First-principles data

| formula | space group | system | method | remark | result |
|---|---|---|---|---|---|
| MoF₆ adsorbed on a bare CoSi₂(111) slab with a Si-Co-Si surface trilayer | - | coverage 0.91 per nm², reacted: split into MoF4 (on Co and Si) and 2 × F (on Si), 2 Mo-F bonds opened | r2SCAN+rVV10 | not checked against measurements; other products may be lower | adsorption energy of the reacted state relative to the gas-phase molecule (negative if exothermic) -3.44 eV |
| W(NH₂)₂ + NH₂ dissociation channel of the isolated W(NH₂)₃ molecule | - | - | r2SCAN-D4//ωB97X-D3(BJ) | not checked against measurements; a ground state's spin is unsure | D_0 4.03 eV |
| W | Im3̄m | randomly distributed O interstitials, c = 12.0/100 per lattice site | PBEsol | not fully relaxed | minimum interatomic distance r_min for O-O pairs 2.18 Å; shortest O–W distance 1.94 Å; minimum interatomic distance r_min for W-W pairs 2.44 Å |
| elementary step MoO₂* → MoO* + O* on Si-terminated MoSi₂(112) (tetragonal phase) at an initial O* coverage of 12.1 nm⁻² | - | lateral cell area: 1.24 nm² | rev-vdW-DF2 | this method missed its lab check on clean surfaces' barriers; the surface itself rearranges; the layer rearranges into a higher form than its reference, and a lower one may exist; an adsorbed atom has sunk below the surface; the layer has a lower arrangement that the search missed; may include a further rebuilding of the surface; the products may have a lower form, or attract | transition-state energy relative to the separately adsorbed products 0.85 eV |
| bare Rh(111) slab | - | N atom (in H3NSi3; bonded to 3 Si, and to Rh of the surface) of reacted trisilylamine (split into H3NSi3 (on Rh) and 6 × H (on Rh)), surface coverage 1.01 nm⁻² | RPBE ΔSCF on r2SCAN+rVV10 geometries | not checked against measurements; other products may be lower | work-function-corrected N 1s binding energy shift vs. N with 3 bonded Si neighbours in SiH₃(NSi₂H₆) vapour (Φ of the adsorbate-free surface added) -1.75 eV |
| gaseous SnF2Cl2 | - | name: dichlorodifluorotin | ωB97X-D3(BJ) | - | zero point energy (ZPE) 0.180 eV; lowest harmonic frequency 102 cm-1; highest harmonic frequency 672 cm-1 |
| gas-phase reaction CH3CH2SH + cyclo[OSiH2OSiH2] → CH3CH2SSiH2OSiH2OH | - | second reactant: a molecular model of a siloxane ring of two Si; surface modeled: silica | CCSD(T)//ωB97X-D3(BJ) | not checked against measurements | ΔH‡ (298 K, singlet path, vs. separated reactants) 86.2 kJ/mol |
| aqueous cleavage of the Si-O bond of Si(OPO(OH)2)(OSiH3)2-OSiH3 (a cluster model of SiO2) by H3PO4 | - | associative pathway, 3 additional explicit waters, etchant concentration 1 mol/L | PBE0-D3(BJ)/SMD//B3LYP-D4 | this method missed its lab check | Gibbs energy of activation at 25 °C taken as the largest increase from the reactants or any preceding minimum 48.7 kJ/mol; decadic logarithm of the Eyring–Polanyi rate per bond in s⁻¹ at 25 °C with etchant at 1 mol dm⁻³ 4.3 |
| gaseous Rh(Me-amd)(C2H4)2⁻ | - | doublet, anion of: (N,N'-dimethylacetamidinato)bis(ethylene)rhodium | ωB97X-D3(BJ) | - | shortest centre–ligand Rh–N bond distance 2.209 Å; max. central atom-ligand distance d(Rh-N) 2.404 Å; shortest centre–ligand Rh–C bond distance 2.097 Å; max. central atom-ligand distance d(Rh-C) 2.112 Å; C2H4-Rh-C2H4 angle 134 degrees; smallest C2H4-Rh-N angle 100 degrees |
| isolated Ni atom on defective free-standing ML 1H-NbS₂ (one V_S, upper S sublayer) | - | adsorption site on approach from below | rev-vdW-DF2 | the same calculation in r2SCAN+rVV10 missed its lab check | h above the central plane of the sheet -1.82 Å |
| 180° ferroelectric domain wall on (100) in tetragonal Pb₀.₈₃₃Ca₀.₁₆₇TiO₃ | - | one randomly disordered 180-site structure | r2SCAN+rVV10 | not checked against measurements | γDW 237 mJ/m²; mean barrier for sideways motion of the flat domain wall by one step 176 mJ/m² |
| clean GaN (101̄0) | - | reaction NH2N(CH3)2(g) → NH2* + N(CH3)2* (dissociative adsorption; NH2 goes to the N atom and N(CH3)2 to the Ga atom) at two top atoms that surface each other across a trough (bare Ga and bare N), lateral cell area of 1.32 nm² | transition-state theory on RPBE//r2SCAN+rVV10 | r2SCAN+rVV10 missed its lab check on barriers | log rate (base 10, s⁻¹ per free site) with the gas at 1 Torr as the initial state, at 700 °C -5.1; log rate (base 10, s⁻¹ per free site) with the gas at 1 Torr as the initial state, at 900 °C -3.9; log rate (base 10, s⁻¹ per free site) with the gas at 1 Torr as the initial state, at 1100 °C -3.0; log10 k_ads→TS (k in s⁻¹) at 700 °C 3.5; log10 k_ads→TS (k in s⁻¹) at 900 °C 5.4; log10 k_ads→TS (k in s⁻¹) at 1100 °C 6.8 |
| amorphous InGaZnO_x (In/Ga/Zn molar ratio 2/2/1) | - | O atom (bonded to 2 Ga and 1 Zn; 2.82 Å from the defect) at interstitial H (charge +1; as a hydroxyl; nearest metals Zn at 2.4 Å, Zn at 2.6 Å, In at 2.7 Å, In at 2.7 Å and In at 2.8 Å) | r2SCAN | such values missed their lab check; a learned potential made the glass | ¹⁷O quadrupole coupling C_Q (eQV_zz/h) 5.75 MHz; quadrupole asymmetry parameter η 0.44 |
| bare r-TiO₂(110) (r = rutile) | - | ligand transfer O* + Hacac → O-H* + acac*, which hands acac to a top Ti atom (originally bonded to 5 O), A = 1.15 nm² per surface cell | r2SCAN+rVV10 | not checked against measurements; sensitive to the slab's thickness | E_ads before reaction (negative = bound) -1.70 eV; energy change from the separated reactants to the product -2.28 eV |
| Σ59 (3 3 10)[1-10] symmetric tilt grain boundary in bcc Nb | - | - | PBEsol | the same calculation in r2SCAN missed its lab check; may depend on the cell's size | σGB (grain boundary energy) 1.344 J m⁻² |
| Si | Fd-3m | ordered alloy with In on 1 of 16 Si sites, neutral Si15In cell of symmetry F-43m, in tension along [111], other stresses relaxed | r2SCAN | - | transverse strain ε⊥ orthogonal to [11̄0] and the load under an applied tensile strain of 1% -0.3 %; transverse strain ε⊥ orthogonal to [11̄0] and the load under an applied tensile strain of 2.5% -0.7 %; transverse strain ε⊥ orthogonal to [11̄0] and the load under an applied tensile strain of 5% -1.2 %; transverse strain ε⊥ orthogonal to [11̄0] and the load under an applied tensile strain of 7.5% -1.6 %; transverse strain ε⊥ orthogonal to [11̄0] and the load under an applied tensile strain of 10% -1.8 %; transverse strain ε⊥ orthogonal to [11̄0] and the load under an applied tensile strain of 12.5% -2.0 % |